Computed values

| formula | symmetry | case | method | remark | total spin magnetic moment of the cell [Bohr magnetons] | largest local spin magnetic moment μ_spin [Bohr magnetons] |
|---|---|---|---|---|---|---|
| P (elemental phosphorus) | Amm2, #38 | neutral lattice vacancy (site 3 of 4), supercell size: 24 atoms | rVV10 | - | 1 | 0.254 |
| Ba2TiSe4 | P21/m, #11 | neutral Ba-site vacancy (11-fold site), supercell size: 28 atoms | r2SCAN+D3(BJ)-ATM | - | 1.999 | 0.250 |
| Cs3ReO5 | Cmcm, #63 | N on the O site (site 3 of 3), substitution level 1/20 | DFT-r2SCAN | - | 1 | 0.681 |
| YVO4 | C2/c | Pb substituting for V, 1 in 4 | DFT-PBEsol | doubtful: it relaxed to a cell whose proportions differ from the given one's by over 8% | 1 | 0.115 |
| In2GaPAs2 | Pm, #6 | Sn on the As site (site 4 of 4), substitution level 1/8 | DFT (LDA) | doubtful | 0.165 | 0.052 |
| ordered Ga0.75Al0.25As0.5Sb0.5 | P1, #1 | neutral H interstitial, supercell size: 32 atoms | DFT (LDA) | doubtful | 0.133 | 0.036 |
| α-NiMoO4 | C2/m | Mg substituting for Mo (site 1 of 2), 1 in 4 | DFT-PBEsol | - | 6 | 1.486 |
| Al3NP2 | P63mc, #186 | neutral Al-site vacancy (next to 1 N), supercell size: 48 atoms | r2SCAN+D3(BJ)-ATM | doubtful: the moment doesn't fit the electron count, so bands are partly filled on this k-mesh | 1.213 | 0.723 |
| NbVI6 | P-31m, #162 | neutral Li interstitial, supercell size: 24 atoms | HISS | - | 11 | 2.685 |
| BN (boron nitride) | F-43m, #216 | Co on the B site, with 6.25% cobalt | TASK | - | 4.006 | 2.809 |
| NaAgIn2Te4 | I-4, #82 | neutral Ag on the In site (site 2 of 2), supercell size: 32 atoms | DFT (LDA) | doubtful: the moment doesn't fit the electron count, so bands are partly filled on this k-mesh | 0.870 | 0.128 |
| zircon lutetium vanadate | - | Er on the Lu site, substitution level 1/6 | DFT-PBEsol | - | 3 | 2.897 |